DFT results

## C8H4CuN2O4 in Pnma
HSE06 results
calculated Eg^dir: 2.26 eV

## C₁₆H₁₀F₂O₃ in P1̄
r2SCAN+rVV10 shifted to the HSE06 gap results
direct-transition absorption onset at α = 1 × 10⁴ cm⁻¹: 3.31 eV
calculated optical absorption onset relative to Eg: 0.21 eV
direct-transition absorption onset at α = 10 × 10⁴ cm⁻¹: 3.48 eV
direct optical absorption coefficient α at λ = 589 nm: 0.00 per μm
ideal solar cell efficiency for a 0.5 μm thick absorber with direct absorption only: 2.4 %

## La3Pd3Au2 in P-62m
r2SCAN results
remark: metallic, and in good metals electrons carry most of the heat
Pugh ratio (K/G): 3.06
P-wave velocity VP: 3.56 km/s
vt: 1.70 km/s
mean sound velocity vm: 1.91 km/s
Debye temp.: 199 K
κph,min: 0.47 W/(m K)

## Co₂Ni₃Rh in C2/m
r2SCAN results
saturation magnetisation μ_0M_s: 1.21 T
spin polarization P at the Fermi energy: -69 %

## Ho₁₁In₆Si₄ in I4/mmm
r2SCAN results
E_f: -0.73 eV/atom

## Rb2B2P2O9 in P-1
HSE06 results
calculated band gap: 7.55 eV

## Sc₈GaS₄ in I4/m
r2SCAN results
Sc 3d contribution to N(EF) in states per eV per Sc atom: 0.62
Ga 4s contribution to N(EF) in states per eV per Ga atom: 0.013
Ga 4p contribution to N(EF) in states per eV per Ga atom: 0.18
S 3p contribution to N(EF) in states per eV per S atom: 0.045

## BaAuGa₂Sn in Imm2
r2SCAN results
optical absorption per unit volume of a small spherical particle in water between 400 and 700 nm: 15 μm²/μm³
optical absorption per unit volume of a small spherical particle in water between 700 and 1350 nm: 5.4 μm²/μm³

## Sr8NiZn2 in C2/m
r2SCAN+rVV10 results
theoretical density: 3.12 g/cm³

## Y₂SiI₂ in R3̄m
HSE06 results
calculated band gap: 0.46 eV

## RbK₂SbCl₆ in R3
r2SCAN+rVV10 results
in-plane electron effective mass m*ab: 4.2 m_e
electron effective mass me* along the c direction: 4.0 m_e

## HfNbSb in Pnma
r2SCAN results
Fermi-level DOS including spin-orbit effects: 0.43 per eV per atom